Calculations on the P_Si–v_Zr complex in zircon (ZrSiO4) (charge -3, atom: P with 4 O at 1.50 to 1.58 Å, part of the defect) with r²SCAN ΔSCF (remark: such values missed their lab check, which had only other elements) yield a ΔE_B(P 2p) relative to P_Si (q = +1) of -1.61 eV, an initial-state term of ΔE_B(P 2p) (reference: P on the Si site, defect charge +1) of -1.61 eV and a final-state screening term in ΔE_B(P 2p) relative to P_Si(q = +1) of 0.00 eV.

Calculations on an O atom (neighbours Zn at 2.00 Å (which has 4 O), In at 2.19 Å (6 O), In at 2.27 Å (6 O), In at 2.28 Å (6 O)) in In-Zn-O in the amorphous phase (In:Zn at. ratio 2:1) (defect-free, quenched sample 6) with HSE06 ΔSCF on r²SCAN geometries (remark: not checked against measurements; a learned potential made the glass) yield an O 1s core-level binding energy shift relative to the O average in the defect-free film of 0.13 eV.

With r²SCAN with HSE06 band edges, we obtain for Pd_i in Dy2O3 in Ia-3, No. 206 (in the growth that favours it most, with chemical potentials relative to the elements of 0 eV for Pd) (remark: a lower state may be missing; an unsure finite-size correction; the guest's 4f shell is frozen; not checked against measurements) a charge-state +4 formation energy (E_F at the VB maximum) of -3.51 eV and a charge-state +3 formation energy (E_F at the VB maximum) of -2.71 eV.

With TASK on r²SCAN+rVV10 geometries, we obtain for HfS2 (P-3m1) with 2.08% of the S sites occupied by As (6.2×10²⁰ cm⁻³) (bulk layered crystal, periodic array of neutral dopants, at the undoped r2SCAN+rVV10 lattice, no spin-orbit coupling) (remark: not checked against measurements; the valence band edge is ill-defined) a computed average energy of the lowest minority-spin dopant band in the gap above the VB edge of 0.17 eV, a computed onset of the lowest minority-spin impurity band in the gap relative to E_VBM of 0.09 eV, a computed top of the lowest impurity band in the minority-spin channel in the band gap, measured from the valence band maximum of 0.33 eV, an occupancy of the lowest minority-spin impurity band in the band gap of 100 %, a localisation on the As atom of the lowest minority-spin in-gap impurity band of 30 % and a contribution of the neighbors of As to the lowest minority-spin impurity band in the gap of 19 %.